Within HSEsol+SOC, the (110) surface of TaNbMo2 (space group P4/mmm) (9.0 Å film) (remark: doubtful: it includes the strain energy of another functional's geometry) is found to have a surface energy of 3.10 J/m².
a TiTa2NbMo4(11-20) slab (space group R-3m, no. 166) (film thickness 4.5 Å) was studied in HSE12 (remark: doubtful: it includes the strain energy of another functional's geometry), where its surface energy equals 2.93 J/m².
a Mo6Cr7(10-11) slab (space group R-3m, no. 166) (film thickness 12.3 Å) was studied in DFT-PBEsol, where its surface energy equals 3.39 J/m².
a TiAu2Cu(110) slab (space group P4/mmm, no. 123) (film thickness 6.3 Å) was studied in DFT-r2SCAN, where its surface energy equals 1.38 J/m².
a Sr2Cu(101) slab (space group I4/mcm, no. 140) (film thickness 10.3 Å) was studied in PET-MAD-S 1.6 (machine-learned potential), where its surface energy equals 0.40 J/m².
a Nb2Si(101) slab (space group I4/mcm, no. 140) (film thickness 9.8 Å) was studied in r2SCAN+SOC (remark: doubtful: it includes the strain energy of another functional's geometry), where its surface energy equals 2.50 J/m².
a Ti3Cu4Si2(10-10) slab (space group P-62m, no. 189) (film thickness 20.9 Å) was studied in vdW-DF3-opt2 (remark: doubtful: it includes the strain energy of another functional's geometry), where its surface energy equals 2.45 J/m².
a Cs2SnCl4Br2(100) slab (space group I4/mmm, no. 139) (film thickness 15.0 Å) was studied in r2SCAN+SOC (remark: doubtful: it includes the strain energy of another functional's geometry), where its surface energy equals 0.11 J/m².
Within DFT-r2SCAN, a La6RhSn2(10-10) slab (space group P-62m, no. 189) (film thickness 22.0 Å) is found to have a surface energy of 0.80 J/m².
The (11-20) surface of TaMo2CN2 (space group P-6m2) (4.3 Å film) was studied in DFT-r2SCAN, where its surface energy equals 3.18 J/m².
Within r2SCAN+rVV10, a V5Cr(10-10) slab (space group P6_3/mmc, no. 194) (film thickness 8.5 Å) is found to have a surface energy of 3.03 J/m².
a rock-salt lead polonide(110) slab (film thickness 9.3 Å) was studied in DFT-PBEsol, where its surface energy equals 0.29 J/m².
a RbMo3Se3(0001) slab (space group P6_3/m, no. 176) (film thickness 4.5 Å) was studied in r2SCAN+D3(BJ)-ATM, where its surface energy equals 1.05 J/m².
The (001) surface of CaO2 (space group Immm) (6.8 Å film) was studied in DFT-PBEsol, where its surface energy equals 0.77 J/m².
a Sc4CSn2(001) slab (space group I4/mmm, no. 139) (film thickness 14.8 Å) was studied in DFT-r2SCAN, where its surface energy equals 0.66 J/m².
Within DFT-r2SCAN, the (010) surface of cotunnite HfO2 (space group Pnma) (4.9 Å film) is found to have a surface energy of 1.08 J/m².
The (010) surface of Pd4Au3 (space group Immm) (9.9 Å film) was studied in DFT-HSE06 (remark: doubtful: it includes the strain energy of another functional's geometry), where its surface energy equals 1.35 J/m².
a CoAg2Cu3(11-20) slab (space group P-3m1, no. 164) (film thickness 8.0 Å) was studied in DFT-PBEsol, where its surface energy equals 1.42 J/m².
The (110) surface of Ta4WMn5 (space group P4/mmm) (8.5 Å film) was studied in PET-OMat-S (machine-learned potential), where its surface energy equals 2.67 J/m².
a La5Pt2(001) slab (space group C2/c, no. 15) (film thickness 10.8 Å) was studied in DFT-r2SCAN, where its surface energy equals 0.91 J/m².
a LaPtGe3(100) slab (space group I4mm, no. 107) (film thickness 4.5 Å) was studied in HISS (remark: doubtful: it includes the strain energy of another functional's geometry), where its surface energy equals 0.93 J/m².
Within HSEsol, the (001) surface of Pb4SnTe5 (space group I4/mmm) (16.0 Å film) (remark: doubtful: it includes the strain energy of another functional's geometry) is found to have a surface energy of 0.24 J/m².
a ZrTiGe2O8(010) slab (space group Cmm2, no. 35) (film thickness 9.8 Å) was studied in DFT (LDA) (remark: doubtful: it includes the strain energy of another functional's geometry), where its surface energy equals 1.10 J/m².
Within PET-OMat-S (machine-learned potential), a NiHfAs2(100) slab (space group P4/nmm, no. 129) (film thickness 9.5 Å) is found to have a surface energy of 1.07 J/m².